1. low quartz (SiO₂), Zr_Si-Fᵢ pair, charge -1, atom: O with 1 Si at 1.58 Å and 1 Zr at 1.99 Å, 2.0 Å from the defect: r²SCAN ground-state partial charge on oxygen from Bader analysis -1.46 e, Δq_Bader(O) relative to the pristine bulk 0.16 e
2. bare amorphous InGaZnO₄ substrate, O atom (bonded to C, and to Zn of the surface) of intact adsorbed acetic acid, adsorption density 0.86 nm⁻²: r2SCAN on r2SCAN+rVV10 geometries (remark: one small patch, and a learned potential made the glass; at best metastable, as a reacted form is lower) initial-state Bader charge of O (no core hole) -1.25 e, Bader charge of O with the core hole (hole charge included) -0.72 e, number of electrons gained by the adsorbate on core-hole formation from Bader analysis, which overestimates the charge transfer 0.17
3. monoclinic HfO2 (P21/c), Sn on Hf's site next to interstitial N, charge -3, on the O site with 3 Hf at 2.04 to 2.14 Å: r²SCAN Bader charge of one O atom 2.9 Å from the defect center -1.27 e, Bader charge of one O atom 3.1 Å from the defect center -1.28 e, Bader charge of one O atom 3.2 Å from the defect center -1.34 e, Bader charge of one Hf atom 3.2 Å from the defect center 2.60 e, Bader charge of one O atom 3.3 Å from the defect center -1.35 e, Bader charge of one O atom 3.5 Å from the defect center -1.28 e
4. amorphous Al2O3 with 7.2 OH per nm², surface O atom (bonded to 3 Al; 3.0 Å below the adsorbate-free surface's top heavy atom) beside intact adsorbed AlMe2Cl, coverage 0.90 per nm²: r2SCAN on r2SCAN+rVV10 geometries (remark: one small patch, and a learned potential made the glass; the surface is metastable, as it has a lower form; a bond of the surface opens) initial-state Bader charge of O (no core hole) -1.66 e, Bader charge of O with the core hole (hole charge included) -0.93 e
5. Ir(111), with a quarter layer of O in fcc hollows (2×2), O atom (bonded to H and C; donating an H bond to O) of intact adsorbed acetic acid, coverage 0.98 per nm²: r2SCAN on r2SCAN+rVV10 geometries (remark: at best metastable, as a reacted form is lower) initial-state Bader charge of O (no core hole) -1.23 e, Bader charge of O with the core hole (hole charge included) -0.76 e, number of electrons gained by the adsorbate on core-hole formation from Bader analysis, which overestimates the charge transfer 0.46
6. bixbyite In₂O₃, Be_In defect, charge -1, on the In site with 6 O at 2.13 to 2.23 Å, atom: O with 3 In at 2.06 to 2.14 Å, 3.1 Å from the defect: r²SCAN ground-state partial charge on oxygen from Bader analysis -1.26 e, Δq_Bader(O) relative to the pristine bulk 0.03 e
7. monoclinic ZrO₂, Pb_Zr defect, defect charge of 0: r²SCAN O Bader charge averaged over 2 atoms located 2.1 Å from the center of the defect -1.23 e, O Bader charge averaged over 3 atoms located 2.2 Å from the center of the defect -1.27 e, Bader charge of one O atom 2.3 Å from the defect center -1.31 e, Bader charge of one O atom 2.4 Å from the defect center -1.32 e, Bader charge of one Zr atom 3.4 Å from the defect center 2.66 e, Zr Bader charge averaged over 5 atoms located 3.5 Å from the center of the defect 2.66 e
8. bare W(110), O atom (bonded to 3 W of the surface; one of 3 alike) of reacted O3 (split into 3 × O (on W)), coverage 0.88 per nm²: r2SCAN on r2SCAN+rVV10 geometries (remark: other products may be lower) initial-state Bader charge of O (no core hole) -1.14 e, Bader charge of O with the core hole (hole charge included) -0.77 e, number of electrons gained by the adsorbate on core-hole formation from Bader analysis, which overestimates the charge transfer 0.64, spread of the O 1s initial-state shifts across like atoms (highest minus lowest) 0.11 eV